First-principles data

## amorphous In-Ga oxide (In:Ga = 1:5), O atom (neighbours Ga at 1.84 Å (which has 4 O), Ga at 1.88 Å (5 O), Ga at 2.07 Å (5 O)), defect-free, quenched sample 1, 1 eV broadening, energy scale calibrated to ZnO's measured peak
r2SCAN with a full core hole results
remark: not checked against measurements; a learned potential made the glass
absolute height of the 1st of 4 peaks in the oxygen K-edge absorption spectrum: 1.19 Mb
absolute height of the 2nd of 4 peaks in the oxygen K-edge absorption spectrum: 1.03 Mb
O K-edge XANES intensity at the top of peak 3 of 4 (as a cross section): 0.77 Mb
O K-edge absorption cross section at the 4th of 4 peaks: 0.47 Mb

## titanium trialuminide in I4/mmm, No. 139, unsupported nanowire of diameter 0.86 nm with its axis along [110], made, D0₂₂ phase, 20 atoms per 1D unit cell, Al15Ti5
RPBE on rescaled r2SCAN geometries results
N(E_F): 0.825 states/(eV atom)

## transformation of ZrF3(OSi(OH)3) into Si(OH)4 and ZrF3Cl by reaction with HCl under aqueous conditions, purely implicit solvation in pure water, undissociated molecules at 1 M
LC-ωPBE-D3(BJ)/SMD//B3LYP-D4 results
remark: checked against only a few measurements
Gibbs free energy change for the reaction at 25 °C: -5.7 kJ mol⁻¹

## bixbyite lanthanum sesquioxide, Cl interstitial, chemical potentials referenced to the elemental phases
r2SCAN with HSE06 band edges results
remark: a lower state may be missing; the guest may have taken a host atom's site; not checked against measurements
defect formation energy E^f for a mid-gap Fermi level: -0.02 eV
lowest-formation-energy charge state at midgap: -1 e